Relaxed structures from a DFT study of SiH3CH3 adsorbed on Si-terminated C54-TiSi2(111) precovered with 4.4 CH3CH(CH3)O per nm²

They can include metastable forms and reference structures, such as a clean host or a free molecule. Learned potentials proposed many of the starting structures, and made any amorphous part.

A slab (C19H48O6Si49Ti24), relaxed in rev-vdW-DF2 with the first 30 atoms held:
146
Lattice="11.8869 0 0 -3.2621 11.4608 0 0 0 27.5" pbc="T T F"
Si 0.07 2.651 6
Si 6.014 2.651 6
Si 2.945 6.471 6
Si 8.889 6.471 6
Si -0.123 10.292 6
Si 5.82 10.292 6
Si 3.042 1.896 6.934
Si 8.986 1.896 6.934
Si -0.026 5.716 6.934
Si 5.917 5.716 6.934
Si 2.849 9.536 6.934
Si 8.792 9.536 6.934
Ti 5.072 0.384 7.256
Ti 11.016 0.384 7.256
Ti 2.004 4.204 7.256
Ti 7.947 4.204 7.256
Ti -1.065 8.024 7.256
Ti 4.879 8.024 7.256
Ti -0.968 3.448 8.19
Ti 4.975 3.448 8.19
Ti 1.907 7.269 8.19
Ti 7.85 7.269 8.19
Ti -1.162 11.089 8.19
Ti 4.782 11.089 8.19
Si 1.062 1.936 8.512
Si 7.005 1.936 8.512
Si 3.937 5.757 8.512
Si 9.88 5.757 8.512
Si 0.868 9.577 8.512
Si 6.812 9.577 8.512
Si 3.982 1.19 9.436
Si 9.925 1.191 9.437
Si 0.92 5.019 9.445
Si 6.863 5.019 9.445
Si -2.121 8.848 9.456
Si 3.823 8.848 9.454
Si 2.923 3.449 9.716
Si 8.866 3.448 9.716
Si -0.146 7.269 9.708
Si 5.797 7.269 9.707
Si 2.72 11.084 9.735
Si 8.664 11.084 9.734
Si 2.812 6.482 10.536
Si 8.755 6.482 10.535
Si -0.047 2.724 10.558
Si 5.897 2.724 10.559
Si -0.207 10.34 10.669
Si 5.735 10.341 10.668
Ti 1.967 1.194 11.053
Ti 7.91 1.195 11.055
Ti -1.104 4.997 11.068
Ti 4.839 4.995 11.068
Ti 1.81 8.789 11.089
Ti 7.751 8.789 11.091
Ti 1.922 4.21 11.938
Ti 7.864 4.21 11.939
Ti -1.135 8.056 11.903
Ti 4.805 8.054 11.9
Ti 4.927 0.328 11.999
Ti 10.871 0.329 11.997
Si -2.197 10.315 12.141
Si 3.748 10.314 12.145
Si 3.969 2.734 12.165
Si 9.913 2.736 12.164
Si 0.806 6.495 12.173
Si 6.747 6.495 12.173
Si 0.376 2.281 12.886
Si 6.317 2.283 12.888
Si 3.176 6.413 12.885
Si 9.117 6.417 12.882
Si 0.39 9.458 13.415
Si 6.319 9.466 13.411
O 0.574 11.169 13.697
O 6.513 11.176 13.694
O 1.178 3.429 13.901
O 7.116 3.433 13.902
H 3.24 1.471 14.52
H 9.199 1.482 14.52
H 0.492 5.229 14.617
H 6.391 5.214 14.633
H -1.921 11.295 14.731
H 4.031 11.315 14.747
C 3.421 0.448 14.9
C 9.376 0.458 14.9
H 1.509 7.078 14.903
H 7.393 7.077 14.878
O 0.96 9.07 14.933
O 6.858 9.072 14.938
C 0.794 4.257 15.045
H 10.69 3.406 15.136
C 6.735 4.252 15.052
H 4.766 3.356 15.206
H 2.853 4.876 15.338
H 8.781 4.937 15.299
H 5.472 0.818 15.449
H 11.43 0.84 15.432
C -1.127 11.361 15.489
C 4.828 11.382 15.501
C 1.233 7.861 15.636
C 7.155 7.859 15.624
H -0.817 7.159 15.719
C -0.37 3.668 15.812
H 5.106 7.172 15.783
H 9.198 8.505 15.835
C 4.547 0.46 15.915
C 10.514 0.46 15.9
C 5.616 3.622 15.852
C 2.037 4.4 15.904
C 7.994 4.43 15.879
H 3.259 8.53 15.936
H -0.976 10.367 15.932
H 4.976 10.392 15.953
H 2.374 3.404 16.235
H 8.369 3.441 16.187
H 1.796 0.583 16.284
H 7.758 0.615 16.291
H 1.455 10.913 16.31
H 7.438 10.906 16.27
H 5.968 2.723 16.375
H -0.061 2.777 16.374
C -0.003 7.427 16.41
C 5.945 7.433 16.444
H -0.742 4.419 16.526
C 2.429 8.135 16.537
C 8.389 8.122 16.473
H 5.258 4.342 16.605
H 4.286 1.138 16.743
H 10.257 1.113 16.748
H 1.824 5.004 16.797
H 7.789 5.018 16.785
H 2.766 7.215 17.039
H 8.738 7.202 16.965
H 0.218 6.56 17.051
H 6.183 6.564 17.076
H -0.348 8.247 17.059
H 5.63 8.256 17.105
H 2.168 8.876 17.309
H 8.169 8.87 17.252
H 9.555 2.731 18.253
H 9.826 5.753 18.672
C 9.448 3.07 19.293
H -0.063 4.521 19.255
H 8.374 3.193 19.5
Si 10.37 4.683 19.562
H 9.834 2.279 19.951
H 10.239 5.139 20.977

A slab (C19H48O6Si49Ti24), relaxed in rev-vdW-DF2 with the first 30 atoms held:
146
Lattice="11.8869 0 0 -3.2621 11.4608 0 0 0 27.5" pbc="T T F"
Si 0.07 2.651 6
Si 6.014 2.651 6
Si 2.945 6.471 6
Si 8.889 6.471 6
Si -0.123 10.292 6
Si 5.82 10.292 6
Si 3.042 1.896 6.934
Si 8.986 1.896 6.934
Si -0.026 5.716 6.934
Si 5.917 5.716 6.934
Si 2.849 9.536 6.934
Si 8.792 9.536 6.934
Ti 5.072 0.384 7.256
Ti 11.016 0.384 7.256
Ti 2.004 4.204 7.256
Ti 7.947 4.204 7.256
Ti -1.065 8.024 7.256
Ti 4.879 8.024 7.256
Ti -0.968 3.448 8.19
Ti 4.975 3.448 8.19
Ti 1.907 7.269 8.19
Ti 7.85 7.269 8.19
Ti -1.162 11.089 8.19
Ti 4.782 11.089 8.19
Si 1.062 1.936 8.512
Si 7.005 1.936 8.512
Si 3.937 5.757 8.512
Si 9.88 5.757 8.512
Si 0.868 9.577 8.512
Si 6.812 9.577 8.512
Si 3.993 1.201 9.447
Si 9.922 1.181 9.449
Si 0.915 5.024 9.445
Si -2.119 8.858 9.447
Si 3.826 8.853 9.447
Si 6.853 5.016 9.453
Si 8.874 3.44 9.706
Si 2.919 3.452 9.715
Si -0.147 7.275 9.698
Si 5.8 7.273 9.705
Si 2.733 11.085 9.743
Si 8.66 11.086 9.737
Si 5.876 2.701 10.544
Si 2.82 6.468 10.535
Si 8.75 6.495 10.521
Si -0.065 2.721 10.556
Si -0.187 10.358 10.692
Si 5.731 10.36 10.704
Ti 1.953 1.198 11.059
Ti 7.902 1.219 11.114
Ti -1.101 5.004 11.078
Ti 4.861 4.98 11.127
Ti 1.82 8.774 11.081
Ti 7.756 8.79 11.081
Ti 1.908 4.218 11.942
Ti 7.844 4.229 11.864
Ti -1.149 8.067 11.868
Ti 4.791 8.074 11.871
Ti 10.884 0.331 11.998
Ti 4.97 0.372 11.971
Si 3.962 2.7 12.177
Si 9.879 2.745 12.214
Si 0.782 6.507 12.188
Si 6.717 6.509 12.215
Si -2.17 10.338 12.179
Si 3.776 10.364 12.214
Si 0.351 2.319 12.881
Si 9.056 6.442 12.872
Si 3.116 6.482 12.888
Si 6.271 2.513 13.043
Si 6.063 9.433 13.537
Si 0.12 9.458 13.519
O 0.825 11.01 13.76
O 6.743 10.994 13.8
O 1.223 3.444 13.872
H 4.463 1.307 14.714
O 6.39 2.532 14.733
H 10.366 1.276 14.766
H 8.556 4.132 14.825
H 0.671 5.195 14.797
H 2.058 0.854 14.937
H 5.551 6.927 14.926
H -0.463 6.999 14.931
C 4.143 0.308 15.039
C 10.102 0.259 15.094
C 0.974 4.18 15.11
H 6.103 4.554 15.107
O 0.242 8.945 15.101
O 6.226 8.885 15.101
H 8 0.784 15.186
H 3.078 4.686 15.236
H 10.815 3.5 15.32
H -3.023 11.007 15.296
H 3.588 8.395 15.417
H 9.481 8.449 15.433
H 2.876 11.038 15.376
C 6.574 3.673 15.59
C 2.768 0.421 15.658
C 5.637 7.718 15.698
C -0.354 7.786 15.704
C 8.77 0.313 15.81
C 8.059 3.945 15.791
C -0.141 3.53 15.904
C 2.293 4.227 15.859
C 7.974 11.148 15.924
C 1.952 11.196 15.948
H -0.87 10.912 16.003
H 2.609 3.207 16.119
H 5.181 10.776 16.125
H 0.137 2.507 16.199
C 4.248 8.045 16.226
C -1.734 8.127 16.242
H 8.541 3.079 16.268
H 8.213 4.827 16.431
H 7.553 6.996 16.384
H 1.574 7.075 16.377
H 1.642 10.245 16.395
H 7.697 10.184 16.366
H 2.828 1.097 16.525
H 11.491 0.39 16.733
H 5.434 0.464 16.744
H 8.89 0.928 16.717
H 4.809 3.152 16.744
H 3.801 7.142 16.669
H 9.714 7.237 16.72
H -0.333 4.108 16.821
H 2.192 4.808 16.787
C 0.589 7.314 16.798
C 6.575 7.261 16.802
C 5.872 3.374 16.908
H 4.298 8.821 17.007
H -1.674 8.926 16.999
H 0.187 6.418 17.296
H 6.159 6.385 17.32
H 6.34 2.504 17.395
H 6.715 8.066 17.54
H 5.946 4.229 17.596
H 0.718 8.1 17.558
H 0 10.556 18.345
H 1.076 1.241 18.697
H 3.327 2.093 18.924
C -0.243 10.825 19.383
Si 2.344 1.113 19.48
H -0.977 10.1 19.763
H 0.674 10.727 19.982
H 2.056 1.492 20.895

A slab (C19H48O6Si49Ti24), relaxed in rev-vdW-DF2 with the first 30 atoms held:
146
Lattice="11.8869 0 0 -3.2621 11.4608 0 0 0 27.5" pbc="T T F"
Si 0.07 2.651 6
Si 6.014 2.651 6
Si 2.945 6.471 6
Si 8.889 6.471 6
Si -0.123 10.292 6
Si 5.82 10.292 6
Si 3.042 1.896 6.934
Si 8.986 1.896 6.934
Si -0.026 5.716 6.934
Si 5.917 5.716 6.934
Si 2.849 9.536 6.934
Si 8.792 9.536 6.934
Ti 5.072 0.384 7.256
Ti 11.016 0.384 7.256
Ti 2.004 4.204 7.256
Ti 7.947 4.204 7.256
Ti -1.065 8.024 7.256
Ti 4.879 8.024 7.256
Ti -0.968 3.448 8.19
Ti 4.975 3.448 8.19
Ti 1.907 7.269 8.19
Ti 7.85 7.269 8.19
Ti -1.162 11.089 8.19
Ti 4.782 11.089 8.19
Si 1.062 1.936 8.512
Si 7.005 1.936 8.512
Si 3.937 5.757 8.512
Si 9.88 5.757 8.512
Si 0.868 9.577 8.512
Si 6.812 9.577 8.512
Si 6.852 5.015 9.446
Si -2.119 8.864 9.448
Si 3.784 8.858 9.418
Si 3.979 1.198 9.461
Si 9.94 1.215 9.459
Si 0.904 5.021 9.459
Si 2.93 3.452 9.702
Si 8.874 3.459 9.716
Si -0.144 7.282 9.709
Si 5.79 7.273 9.737
Si 8.679 11.095 9.736
Si 2.72 11.111 9.754
Si -0.079 2.714 10.548
Si 2.842 6.509 10.495
Si 8.784 6.512 10.543
Si 5.715 10.385 10.538
Si 5.872 2.678 10.573
Si -0.203 10.361 10.71
Ti 1.939 1.232 11.125
Ti 4.869 4.975 11.106
Ti 1.83 8.778 11.085
Ti 7.75 8.816 11.093
Ti 7.911 1.204 11.163
Ti -1.082 5.014 11.198
Ti 1.893 4.21 11.86
Ti 7.824 4.208 11.866
Ti -1.164 8.071 11.869
Ti 4.922 0.351 12
Ti 10.977 0.46 11.952
Ti 4.836 8.027 12.006
Si 3.952 2.715 12.243
Si 9.856 2.734 12.218
Si 0.776 6.535 12.248
Si 6.823 6.498 12.221
Si -2.182 10.357 12.207
Si 3.74 10.362 12.199
Si 3.087 6.347 12.806
Si 6.082 10.102 12.868
Si 6.274 2.525 13.112
Si 0.275 2.6 13.078
Si 9.107 6.364 13.071
H 5.792 7.221 13.378
Si -0.014 9.348 13.665
O 0.798 10.871 13.772
O 6.963 11.121 13.918
H 7.785 8.632 14.519
H 4.514 1.169 14.675
Si 4.172 7.88 14.661
O 6.513 2.296 14.772
O 0.332 2.583 14.757
O 9.154 6.279 14.764
H 2.114 0.98 14.907
H 9.95 1.462 14.866
C 4.13 0.208 15.037
H 2.923 8.649 14.953
H 7.79 0.348 15.091
H 0.619 4.612 15.065
C 9.949 0.403 15.168
H 7.123 6.337 15.152
H 5.254 8.688 15.304
O 0.109 8.965 15.256
H 4.217 3.469 15.422
H 10.078 4.045 15.387
H 6.628 4.244 15.46
C 7.993 8.264 15.534
H 2.79 10.79 15.46
H 0.166 0.225 15.63
C 2.748 0.422 15.608
C 0.324 3.715 15.645
H 3.359 5.669 15.65
H 5.127 5.793 15.587
H 1.315 6.599 15.573
C 8.061 6.75 15.575
C 8.61 0.02 15.74
C 6.333 3.245 15.839
C 4.204 6.356 15.783
H -1.053 7.324 15.766
H 8.949 8.699 15.853
H 5.29 10.397 15.908
H -0.996 10.934 15.867
C 1.888 11.095 16.001
C 11.087 0.137 16.134
C -1.077 3.912 16.196
C -0.255 7.947 16.201
H 7.196 8.62 16.201
H 2.339 3.341 16.345
C 4.878 3.269 16.278
H 2.826 1.015 16.531
C 0.963 7.092 16.489
H 1.503 10.234 16.553
H 7.729 10.604 16.588
H 5.441 0.416 16.716
H 8.484 0.513 16.713
H 4.602 2.306 16.725
H 8.284 2.842 16.713
H 10.524 3.046 16.813
C 1.331 3.46 16.754
H -1.116 4.811 16.829
H 4.22 6.688 16.835
H 11.058 0.885 16.939
H 1.782 7.707 16.889
C 7.228 2.863 17.008
H 4.713 4.05 17.033
H 8.386 5.158 17.012
C 8.23 6.24 16.997
H 0.711 6.321 17.231
H 1.063 2.542 17.3
H -1.604 9.284 17.301
H 6.948 1.871 17.39
H 1.344 4.293 17.472
H 9.089 6.722 17.485
C -0.738 8.632 17.478
H 7.328 6.475 17.585
H 7.103 3.586 17.827
H 0.067 9.244 17.913
H -1.026 7.875 18.222

A slab (C19H48O6Si49Ti24), relaxed in rev-vdW-DF2 with the first 30 atoms held:
146
Lattice="11.8869 0 0 -3.2621 11.4608 0 0 0 27.5" pbc="T T F"
Si 0.07 2.651 6
Si 6.014 2.651 6
Si 2.945 6.471 6
Si 8.889 6.471 6
Si -0.123 10.292 6
Si 5.82 10.292 6
Si 3.042 1.896 6.934
Si 8.986 1.896 6.934
Si -0.026 5.716 6.934
Si 5.917 5.716 6.934
Si 2.849 9.536 6.934
Si 8.792 9.536 6.934
Ti 5.072 0.384 7.256
Ti 11.016 0.384 7.256
Ti 2.004 4.204 7.256
Ti 7.947 4.204 7.256
Ti -1.065 8.024 7.256
Ti 4.879 8.024 7.256
Ti -0.968 3.448 8.19
Ti 4.975 3.448 8.19
Ti 1.907 7.269 8.19
Ti 7.85 7.269 8.19
Ti -1.162 11.089 8.19
Ti 4.782 11.089 8.19
Si 1.062 1.936 8.512
Si 7.005 1.936 8.512
Si 3.937 5.757 8.512
Si 9.88 5.757 8.512
Si 0.868 9.577 8.512
Si 6.812 9.577 8.512
Si 3.994 1.201 9.447
Si 9.923 1.181 9.449
Si 0.915 5.024 9.445
Si -2.118 8.858 9.448
Si 3.826 8.853 9.447
Si 6.854 5.016 9.453
Si 8.874 3.439 9.707
Si 2.92 3.452 9.715
Si -0.146 7.274 9.698
Si 5.8 7.272 9.705
Si 2.734 11.085 9.744
Si 8.66 11.086 9.737
Si 5.877 2.701 10.545
Si 2.821 6.468 10.535
Si 8.751 6.494 10.521
Si -0.065 2.721 10.556
Si -0.186 10.358 10.691
Si 5.732 10.359 10.705
Ti 1.954 1.197 11.057
Ti 7.903 1.218 11.114
Ti -1.101 5.003 11.079
Ti 4.861 4.98 11.126
Ti 1.82 8.774 11.082
Ti 7.757 8.789 11.08
Ti 1.909 4.217 11.941
Ti 7.844 4.228 11.864
Ti -1.148 8.066 11.868
Ti 4.791 8.074 11.871
Ti 10.886 0.329 11.999
Ti 4.97 0.372 11.972
Si 3.964 2.7 12.176
Si 9.881 2.744 12.214
Si 0.783 6.505 12.186
Si 6.717 6.509 12.215
Si -2.168 10.337 12.178
Si 3.776 10.364 12.215
Si 0.353 2.316 12.881
Si 9.056 6.441 12.872
Si 3.118 6.481 12.889
Si 6.273 2.511 13.045
Si 6.072 9.427 13.535
Si 0.14 9.458 13.51
O 0.822 11.019 13.76
O 6.747 10.991 13.801
O 1.232 3.44 13.867
H 4.431 1.319 14.723
O 6.391 2.527 14.734
H 10.373 1.268 14.776
H 8.58 4.099 14.804
H 0.704 5.184 14.817
H 5.573 6.918 14.921
H -0.421 6.988 14.909
C 4.13 0.312 15.043
H 2.039 0.828 14.952
C 10.107 0.249 15.099
C 1.006 4.165 15.116
H 6.133 4.552 15.114
O 0.283 8.932 15.087
O 6.247 8.876 15.096
H 8.007 0.781 15.192
H 3.112 4.663 15.218
H 10.846 3.491 15.347
H -3.023 10.982 15.298
H -2.358 8.434 15.447
H 2.875 11.068 15.361
H 3.619 8.379 15.458
C 6.6 3.665 15.591
C 2.755 0.391 15.666
C 5.672 7.704 15.697
C -0.304 7.768 15.688
C 8.774 0.3 15.813
C 8.089 3.921 15.775
C 2.337 4.197 15.845
C -0.102 3.513 15.919
C 7.978 11.134 15.928
C 1.954 11.212 15.942
H -0.868 10.867 15.985
H 2.653 3.173 16.086
H 5.18 10.761 16.115
H 0.177 2.486 16.2
C -1.678 8.101 16.246
H 8.566 3.052 16.251
H 1.632 7.047 16.328
H 7.604 6.981 16.339
C 4.293 8.026 16.253
H 8.26 4.803 16.411
H 7.696 10.174 16.377
H 1.661 10.253 16.385
H 2.799 1.043 16.553
H 11.504 0.379 16.732
H 5.435 0.478 16.738
H 8.892 0.904 16.728
H 3.855 7.119 16.699
H 9.775 7.205 16.715
H 4.842 3.167 16.767
H -0.279 4.084 16.844
H 2.251 4.765 16.783
C 6.633 7.241 16.779
C 0.654 7.287 16.765
C 5.911 3.372 16.916
H 4.357 8.797 17.037
H -1.61 8.889 17.013
H 0.256 6.392 17.266
H 6.231 6.361 17.3
H 6.372 2.494 17.395
H 6.786 8.042 17.52
H 0.797 8.071 17.526
H 6.007 4.223 17.607
H 0.13 10.472 18.332
H 3.084 2.057 18.767
H -1.359 10.754 19.264
C -0.261 10.787 19.31
Si 3.608 1.05 19.739
H 5.1 1.109 19.708
H 0.071 10.058 20.063
H 3.15 1.449 21.104

A slab (C19H48O6Si49Ti24), relaxed in rev-vdW-DF2 with the first 30 atoms held:
146
Lattice="11.8869 0 0 -3.2621 11.4608 0 0 0 27.5" pbc="T T F"
Si 0.07 2.651 6
Si 6.014 2.651 6
Si 2.945 6.471 6
Si 8.889 6.471 6
Si -0.123 10.292 6
Si 5.82 10.292 6
Si 3.042 1.896 6.934
Si 8.986 1.896 6.934
Si -0.026 5.716 6.934
Si 5.917 5.716 6.934
Si 2.849 9.536 6.934
Si 8.792 9.536 6.934
Ti 5.072 0.384 7.256
Ti 11.016 0.384 7.256
Ti 2.004 4.204 7.256
Ti 7.947 4.204 7.256
Ti -1.065 8.024 7.256
Ti 4.879 8.024 7.256
Ti -0.968 3.448 8.19
Ti 4.975 3.448 8.19
Ti 1.907 7.269 8.19
Ti 7.85 7.269 8.19
Ti -1.162 11.089 8.19
Ti 4.782 11.089 8.19
Si 1.062 1.936 8.512
Si 7.005 1.936 8.512
Si 3.937 5.757 8.512
Si 9.88 5.757 8.512
Si 0.868 9.577 8.512
Si 6.812 9.577 8.512
Si 4.006 1.216 9.443
Si 9.91 1.184 9.449
Si 0.921 5.038 9.443
Si -2.18 8.858 9.408
Si 3.811 8.854 9.449
Si 6.848 5.03 9.457
Si 8.874 3.445 9.688
Si 2.916 3.464 9.733
Si -0.142 7.285 9.733
Si 5.789 7.291 9.714
Si 2.746 11.092 9.743
Si 8.646 11.111 9.743
Si 5.877 2.716 10.539
Si 8.783 6.527 10.516
Si -0.234 10.352 10.504
Si -0.034 2.733 10.565
Si 2.83 6.502 10.59
Si 5.728 10.346 10.729
Ti 1.986 1.17 11.068
Ti 7.887 1.221 11.119
Ti -1.086 5.006 11.075
Ti 1.802 8.816 11.103
Ti 7.765 8.79 11.083
Ti 4.854 4.994 11.204
Ti 7.846 4.194 11.844
Ti 4.804 8.062 11.918
Ti 10.843 0.286 12.015
Ti 5.05 0.457 11.955
Ti 1.88 4.222 11.973
Ti -1.14 8.017 12.016
Si 3.914 2.705 12.158
Si 9.895 2.708 12.173
Si 0.889 6.528 12.214
Si 6.74 6.508 12.196
Si -2.181 10.351 12.174
Si 3.774 10.361 12.225
Si 9.079 6.212 12.833
Si 0.137 10.128 12.841
Si 0.385 2.193 12.861
Si 6.183 2.646 13.061
Si 3.153 6.444 13.16
H -0.767 7.965 13.807
Si 5.831 9.408 13.817
O 1.174 3.339 13.866
O 6.761 10.876 13.885
O 1.024 11.126 13.92
H 7.989 8.311 14.434
H 1.778 8.739 14.441
Si 9.512 8.172 14.473
H -0.9 4.932 14.591
H 10.816 1.09 14.694
H 8.354 1.36 14.72
O 6.174 2.798 14.736
H 3.908 1.461 14.842
H 6.295 4.872 14.822
H -2.065 9.588 14.836
O 3.059 6.403 14.869
C 10.194 0.274 15.097
H 1.895 0.091 15.233
C 4.035 0.412 15.162
H 10.648 3.305 15.23
C 0.865 3.829 15.208
H 1.007 6.532 15.153
C -0.597 4.192 15.346
H 1.498 4.713 15.29
O 5.561 9.273 15.438
H 6.175 0.396 15.453
C 8.874 0.854 15.545
C 6.219 4.007 15.513
C 1.879 8.436 15.492
H 4.065 4.131 15.61
C 1.94 6.93 15.605
H 8.362 3.905 15.798
H 8.609 10.573 15.846
C -0.475 11.37 15.848
H 6.866 6.91 15.86
H 2.79 8.903 15.881
H 8.225 0.077 15.966
C 5.261 0.289 16.047
H 4.505 7.6 16.036
H -0.404 10.292 16.048
H 0.742 1.871 16.12
H 2.377 2.592 16.129
C -1.996 7.222 16.08
H 1.013 8.816 16.052
C 1.306 2.806 16.232
H 9.366 6.261 16.155
H -0.918 7.039 16.182
C 7.711 11.077 16.223
H 9.067 1.601 16.331
C 4.921 4.117 16.298
H -0.776 4.615 16.346
C 7.449 3.96 16.408
C 5.278 8.275 16.433
H 2.007 10.787 16.572
C 6.521 7.462 16.745
H 2.662 0.423 16.812
H 5.256 1.095 16.795
H 7.104 10.358 16.776
H 11.288 0.408 16.922
H 4.892 5.049 16.88
H 9.572 7.853 16.925
H 4.82 3.268 16.994
H 7.507 4.852 17.047
H 7.405 3.071 17.057
H 2.154 5.387 17.142
C 2.037 6.475 17.059
H 7.338 8.112 17.09
H 1.125 3.194 17.247
H 6.296 6.74 17.545
H 3.919 9.648 17.46
H 1.129 6.773 17.607
H 2.899 6.943 17.552
C 4.78 9.002 17.68
H 5.577 9.631 18.106
H 4.48 8.274 18.448

A slab (C19H48O6Si49Ti24), relaxed in rev-vdW-DF2 with the first 30 atoms held:
146
Lattice="11.8869 0 0 -3.2621 11.4608 0 0 0 27.5" pbc="T T F"
Si 0.07 2.651 6
Si 6.014 2.651 6
Si 2.945 6.471 6
Si 8.889 6.471 6
Si -0.123 10.292 6
Si 5.82 10.292 6
Si 3.042 1.896 6.934
Si 8.986 1.896 6.934
Si -0.026 5.716 6.934
Si 5.917 5.716 6.934
Si 2.848 9.536 6.934
Si 8.792 9.536 6.934
Ti 5.072 0.384 7.256
Ti 11.016 0.384 7.256
Ti 2.004 4.204 7.256
Ti 7.947 4.204 7.256
Ti -1.065 8.024 7.256
Ti 4.878 8.024 7.256
Ti -0.968 3.448 8.19
Ti 4.975 3.448 8.19
Ti 1.907 7.269 8.19
Ti 7.85 7.269 8.19
Ti -1.162 11.089 8.19
Ti 4.782 11.089 8.19
Si 1.062 1.936 8.512
Si 7.005 1.936 8.512
Si 3.937 5.757 8.512
Si 9.88 5.757 8.512
Si 0.868 9.577 8.512
Si 6.812 9.577 8.512
Si 3.992 1.203 9.444
Si 9.919 1.18 9.447
Si 0.916 5.027 9.442
Si 6.854 5.017 9.451
Si -2.119 8.856 9.45
Si 3.824 8.852 9.45
Si 8.873 3.442 9.706
Si 2.917 3.453 9.71
Si -0.145 7.275 9.705
Si 5.8 7.272 9.708
Si 2.736 11.084 9.747
Si 8.662 11.084 9.739
Si 5.88 2.699 10.543
Si 2.821 6.47 10.54
Si 8.753 6.497 10.526
Si -0.063 2.721 10.552
Si -0.185 10.36 10.682
Si 5.732 10.359 10.693
Ti 1.951 1.196 11.051
Ti 7.902 1.217 11.114
Ti -1.099 5.003 11.078
Ti 4.86 4.977 11.123
Ti 1.822 8.783 11.096
Ti 7.76 8.796 11.092
Ti 1.905 4.219 11.934
Ti 7.839 4.223 11.868
Ti -1.155 8.063 11.878
Ti 4.784 8.069 11.877
Ti 10.889 0.329 12.004
Ti 4.97 0.377 11.979
Si 3.947 2.697 12.154
Si 9.876 2.744 12.202
Si 0.782 6.505 12.182
Si 6.719 6.504 12.197
Si -2.155 10.334 12.182
Si 3.787 10.36 12.213
Si 0.336 2.33 12.88
Si 9.058 6.429 12.881
Si 3.12 6.469 12.898
Si 6.23 2.545 13.057
Si 6.209 9.431 13.464
Si 0.265 9.478 13.453
O 6.735 11.049 13.786
O 0.818 11.088 13.764
O 1.242 3.439 13.856
H 1.802 0.763 14.708
H 4.159 1.417 14.73
H 9.94 1.387 14.732
H 8.557 3.974 14.682
H 7.665 0.504 14.845
O 6.238 2.572 14.751
H 0.834 5.2 14.824
H 5.848 6.887 14.815
H -0.251 6.994 14.898
C 9.807 0.339 15.05
C 3.904 0.39 15.028
O 0.512 8.923 15.004
O 6.497 8.853 15.004
C 1.062 4.16 15.113
H 3.196 4.512 15.219
H 6.186 4.603 15.165
H -1.029 3.638 15.324
C 2.461 0.333 15.475
H 3.919 8.304 15.546
H -0.008 0.055 15.586
C 8.403 0.156 15.578
C 6.608 3.673 15.599
C 5.993 7.651 15.607
H -2.097 8.509 15.583
C 8.122 3.803 15.681
C -0.05 7.778 15.658
H -1.116 10.763 15.682
H 2.619 11.258 15.661
C 2.39 4.098 15.846
H 4.946 10.569 15.838
C -0.095 3.583 15.903
C 7.627 11.429 16.048
H 8.556 2.88 16.09
H 2.639 3.055 16.088
H 7.969 6.911 16.066
H 1.911 7.008 16.149
C 1.622 11.394 16.094
H 0.1 2.535 16.175
H 8.412 4.644 16.328
C 4.65 7.918 16.273
C -1.367 8.149 16.324
H 2.345 0.911 16.406
H 7.495 10.401 16.406
H 8.275 0.757 16.492
C 7.043 7.174 16.593
H 1.305 10.455 16.56
H 4.252 6.981 16.694
C 0.98 7.284 16.66
H -0.23 4.161 16.831
H 2.341 4.674 16.782
H -1.794 7.266 16.823
H 4.954 0.719 16.861
H 10.841 0.655 16.907
H 4.9 3.323 16.897
C 5.991 3.424 16.97
H 6.685 6.294 17.144
H 4.758 8.645 17.095
H -1.211 8.93 17.086
H 0.599 6.412 17.213
H 7.269 7.969 17.322
H 6.399 2.496 17.401
H 1.21 8.078 17.388
H 6.22 4.251 17.659
H 9.796 2.597 18.142
H 9.065 5.551 18.587
C 9.51 2.864 19.169
H 8.441 2.639 19.291
H -0.582 4.984 19.292
Si 9.857 4.678 19.504
H 10.076 2.223 19.86
H 9.507 5.035 20.911
